Simulation summary

DFT (LDA) run on RbTlZn₂Sb₂ [No. 164] (remark: doubtful: it includes the strain energy of another functional's geometry) finished: formation enthalpy = -0.2 eV atom⁻¹
rMS-RPBEl run on ordered Ga₀.₆In₀.₄P₀.₄Sb₀.₆ [No. 119] (remark: doubtful: it includes the strain energy of another functional's geometry) finished: formation enthalpy = -0.1 eV atom⁻¹
DFT-HSE06 run on BeIn₅O₈ [No. 216] finished: density of states within about 0.4 eV of the Fermi energy = 0.092 states/eV per atom
r2SCAN-L run on Ba₆AlPbSb [No. 174] (remark: doubtful: it includes the strain energy of another functional's geometry) finished: formation enthalpy = -0.6 eV atom⁻¹
r2SCAN+rVV10 run on W₈SiC₃ [No. 166] finished: formation enthalpy = 0.3 eV atom⁻¹
optPBE-vdW run on Ba₂CuCd₄Al₃ [No. 115] finished: formation enthalpy = -0.2 eV atom⁻¹
DFT (LDA) run on FeCo2Ni [I-4m2], +1.6% biaxial strain in the (001) plane finished: orbital moment m_orb of the most strongly magnetic element = 0.055 μB, elastic strain energy = 3.943 meV/atom, direction-averaged in-plane stress σip (positive for tension) = 4.056 GPa
HSE06+D3 run on C₈H₇NS₂ [No. 4] finished: calculated lowest direct band-gap energy E_dir = 2.413 eV
DFT-PBEsol run on Y₃TiO [No. 221] finished: density of states within about 0.2 eV of the Fermi energy = 1.306 states/eV per atom, spin polarization near EF = 5.25 %, isotropic shear modulus μ (Hill approximation) = 41.94 GPa, E_VRH = 106.0 GPa, single-crystal elastic constant C11 = 110.4 GPa, single-crystal elastic constant C12 = 57.09 GPa
DFT-HSE06 run on ordered Ga₁.₅Al₀.₅NAs [No. 6], -2% equibiaxial strain in (001) finished: calculated band gap Eg = 0.0 eV
rev-vdW-DF2 run on Mo₂TaSe₂Te₄ [No. 156], keeping the Mo₂VSe₂Te₄ lattice finished: density of states within about 0.2 eV of the Fermi energy = 0.519 states/eV per atom
PET-OMat-S (machine-learned potential) run on MgZn₅Se₂Te₄ [No. 156], +1.5% axial strain in the [11̄00] direction finished: volume = 29 Å³/atom
DFT (LDA) run on C₂₃H₆F₁₀O₂S₂ [No. 2], at 2 GPa finished: electron effective mass m* = 4.95 m_e
DFT (LDA) run on Mn₅FeC₂ [No. 31], at 4 GPa finished: density of states within about 0.4 eV of the Fermi energy = 1.137 states/eV per atom
TM run on PbCdSe₂ [No. 156] (remark: doubtful: it includes the strain energy of another functional's geometry) finished: formation enthalpy = -0.4 eV atom⁻¹
DFT-r2SCAN run on Pd₅Si [No. 12] finished: density ρ = 10.60 g/cm³, mean distance to the closest neighbouring atom = 2.464 angstrom, unit-cell edge length a = 8.918 angstrom, length of lattice vector b = 4.208 angstrom, lattice parameter c = 5.376 angstrom, conventional-cell β = 119.5 °; vs experiment: Pd5Si (monoclinic, P21): density = 10.76 g/cm³ (calculated from X-ray cell)
DFT-r2SCAN run on Ti₈SiC₃ [No. 166], +1.2% equibiaxial strain in (101̄0) finished: volume = 15 Å³/atom
DFT-PBEsol run on WIr₂ [No. 12], keeping the WCo₂ lattice finished: density of states within about 0.2 eV of the Fermi energy = 0.604 states/eV per atom
r2SCAN+D3(BJ) run on Hf₃SSeTe₄ [No. 156], at 2 GPa finished: unit-cell edge length a = 3.819 angstrom, lattice parameter c = 19.00 angstrom, density ρ = 8.002 g/cm³, mean distance to the closest neighbouring atom = 2.738 angstrom, shortest S–neighbor distance in the first coordination shell = 2.540 angstrom, first-shell S bond distance (max.) = 2.540 angstrom
DFT (LDA) run on W₃Pt₂Ni [No. 123] finished: single-crystal elastic constant C33 = 522.4 GPa, single-crystal elastic constant C44 = 206.9 GPa, VRH Poisson's ratio = 0.292, polycrystalline P-wave velocity = 5.324 km/s, shear sound speed (polycrystalline) = 2.884 km/s, ΘD (elastic) = 396.7 K
PET-OMat-S (machine-learned potential) run on TiCo₄Ge₆ [No. 121] (remark: without LO-TO splitting) finished: highest-frequency Γ mode without LO–TO splitting = 338 cm⁻¹
DFT-HSE06 run on Cu2HfSSe2 [C2/m] finished: shortest Se–neighbor distance in the first coordination shell = 2.402 angstrom, first-shell Se bond distance (max.) = 2.861 angstrom
DFT-r2SCAN run on Gd2BiO2 [I4/mmm], +1% biaxial strain in the (001) plane finished: density of states within about 0.2 eV of the Fermi energy = 0.130 states/eV per atom, spin polarization near EF = -3.06 %, maximum atom-resolved spin moment = 6.917 μB, elastic strain energy = 2.309 meV/atom, direction-averaged in-plane stress σip (positive for tension) = 1.735 GPa
PET-OMat-S (machine-learned potential) run on GdCdAsO [No. 129], -1.6% equibiaxial strain in (001) finished: volume = 19 Å³/atom